Crystal & Space group & experiment & Functional & E$_{f}$ [eV atom⁻¹] \\
\hline
hexagonal FeNi$_{3}$ & P$\bar{6}$m2, #187 & - & DFT-r2SCAN & 0.00 \\
tetragonal SrCr$_{2}$PaO$_{8}$ & I$\bar{4}$m2, #119 & - & r2SCAN+U & -2.74 \\
tetragonal CuAl$_{2}$ & I4$_{1}$/amd, #141 & CuAl2 (I4/mcm): formation enthalpy = -9.75 kcal/mol (298 K) & DFT-r2SCAN & -0.09 \\
orthorhombic Ra$_{3}$PbSe$_{4}$ & Cmmm, #65 & - & r2SCAN+rVV10 & -1.82 \\
Sc4Nb2Sn3N3 & C2/c & - & DFT-r2SCAN & -1.19 \\
Cs2AsBr5 & I4mm & - & r2SCAN+rVV10 & -1.30 \\
cubic Pd$_{5}$Cu$_{5}$B$_{2}$ & F$\bar{4}$3m, #216 & - & DFT-r2SCAN & -0.16 \\
FeNbTe4 & Pmn21 & - & r2SCAN+rVV10 & -0.30 \\
orthorhombic ScMn$_{6}$In$_{6}$ & Immm, #71 & - & DFT-r2SCAN & -0.13 \\
SrSb2 & Pnma & - & r2SCAN+rVV10 & -0.81 \\
C11H15NO2 & P21 & - & r2SCAN+rVV10 & -0.22 \\
tetragonal Zr$_{4}$FeRu$_{3}$ & P4/mmm, #123 & - & DFT-r2SCAN & -0.55 \\
Nb4SbS8 & P63/mmc & - & DFT-r2SCAN & -1.14 \\
Cs2RbAcBr6 & P21/c & - & r2SCAN+rVV10 & -2.15 \\
orthorhombic ZrMn$_{2}$BC & Cmcm, #63 & - & DFT-r2SCAN & -0.47 \\
tetragonal Fr$_{2}$AgCuF$_{6}$ & I4/mmm, #139 & - & DFT-r2SCAN & -2.18 \\
orthorhombic Rb$_{4}$AuH$_{3}$ & Pmmm, #47 & - & r2SCAN+rVV10 & -0.21 \\
cubic Ca$_{4}$CuIn$_{12}$ & Im$\bar{3}$m, #229 & - & DFT-r2SCAN & -0.38 \\
tetragonal Cu$_{3}$AsTe$_{4}$ & I$\bar{4}$2m, #121 & - & r2SCAN+rVV10 & -0.04 \\
monoclinic Ca(OH)At & C2/m, #12 & - & DFT-r2SCAN & -1.90 \\
cubic AgBi$_{5}$S$_{8}$ & F$\bar{4}$3m, #216 & - & r2SCAN+rVV10 & -0.35 \\
triclinic C$_{5}$H$_{5}$F$_{5}$O$_{2}$Zn & P$\bar{1}$, #2 & - & r2SCAN+rVV10 & -0.95 \\
orthorhombic KSrReH$_{9}$ & Pnma, #62 & - & DFT-r2SCAN & -0.32 \\
orthorhombic SrEuBi$_{4}$ & Amm2, #38 & - & r2SCAN+rVV10 & -0.74 \\